Calculated properties

Al1 N2 Ti1 (space group I4_1/amd, No. 141), S bound to the Al vacancy, S next to 2 N, one Ti atom moved from its own site to a site of Al / r²SCAN (remark: rough, from a coarse k-mesh) / trace of the relaxation volume tensor: 13.1 Å^3
wurtzite AlN (space group P63mc), Ca on Al's site next to Mg on Al's site, in its lowest form at each charge / DD-r2SCAN (remark: the spin is unsure; not checked against measurements) / ΔV_rel (q = +1, EF = EV): 16.9 Å^3 / relaxation volume ΔV_rel of the +1 charge state, Fermi energy at the conduction band edge: 23.9 Å^3 / biaxial strain coefficient of the formation energy ((001) plane, tensile strain positive) in charge state +1, Fermi energy at the valence-band maximum: -331 meV/% / strain coefficient of the formation energy for uniaxial stress along [100], tension positive, charge state q = +1, EF = VBM: -118 meV/%
germanium, substitutional Os, in its lowest form at each charge / DD-r2SCAN / relaxation volume of the defect with charge 0: -3.1 Å^3 / slope of the defect formation energy versus biaxial strain in the (001) plane (tensile positive) for charge state 0: 19 meV/% / ∂E_form/∂ε for [110] uniaxial loading with free lateral relaxation, tensile strain positive, charge 0: 9 meV/%
CuAu-I ordered In0.5Ga0.5As (space group P-4m2, No. 115), In on the As site, an ordered alloy, in its lowest form at each charge / HSE (remark: the spin is unsure; not checked against measurements) / ΔV_rel (q = +1, EF = EV): 16.2 Å^3 / relaxation volume ΔV_rel of the +1 charge state, Fermi energy at the conduction band edge: 32.8 Å^3 / biaxial strain coefficient of the formation energy ((001) plane, tensile strain positive) in charge state +1, Fermi energy at the valence-band maximum: -73 meV/% / minimum strain derivative of the defect formation energy over orientations, uniaxial tension along [100] of the tetragonal cell, charge state +1, Fermi level at the VBM: -115 meV/% / max. dE_f/dε over orientations (uniaxial stress ∥ [100], tetragonal cell, tensile ε > 0, q = +1, EF = E_VBM): 43 meV/%
α-quartz silica (space group P3_221, No. 154), Sn atom occupying a Si lattice site adjacent to a Ga atom occupying a Si lattice site, in its lowest form at each charge / DD-r2SCAN (remark: not checked against measurements) / relaxation volume of the defect with charge 0: 19.9 Å^3
alpha-Al2O3 (space group R-3c), C on Al's site next to interstitial H, in its lowest form at each charge / DD-r2SCAN (remark: depends on the cell's size; not checked against measurements) / ΔV_rel (q = +2, EF = EV): 6.7 Å^3 / relaxation volume ΔV_rel of the +2 charge state, Fermi energy at the conduction band edge: 22.8 Å^3 / biaxial strain coefficient of the formation energy ((001) plane, tensile strain positive) in charge state +2, Fermi energy at the valence-band maximum: 182 meV/% / rate of change of the formation energy with uniaxial-stress tensile strain along [100], q = +2, Fermi energy at the valence band edge, lowest value over orientations: 45 meV/% / upper limit over orientations of the formation energy vs. tensile strain slope, uniaxial stress along [100], charge +2, Fermi energy at the valence band edge: 81 meV/%
tetragonal rutile tin dioxide, Zn atom occupying a Sn lattice site adjacent to an Al atom occupying a Sn lattice site, in its lowest form at each charge / HSE (remark: the pair may not be bound; not checked against measurements) / ΔV_rel (q = -3, EF = EV): -3.4 Å^3 / relaxation volume ΔV_rel of the -3 charge state, Fermi energy at the conduction band edge: -29.9 Å^3 / biaxial strain coefficient of the formation energy ((001) plane, tensile strain positive) in charge state -3, Fermi energy at the valence-band maximum: 5 meV/% / strain coefficient of the formation energy for uniaxial stress along [100], tension positive, charge state q = -3, EF = VBM: 1 meV/%
monoclinic hafnium oxide (space group P2_1/c, No. 14), Sc atom occupying a Hf lattice site adjacent to a Nb atom occupying a Hf lattice site, in its lowest form at each charge / HSE (remark: not checked against measurements) / relaxation volume of the defect with charge 0: -3.6 Å^3 / slope of the defect formation energy versus biaxial strain in the (001) plane (tensile positive) for charge state 0: 75 meV/% / ∂E_form/∂ε for [100] uniaxial loading with free lateral relaxation, tensile strain positive, charge 0: 22 meV/%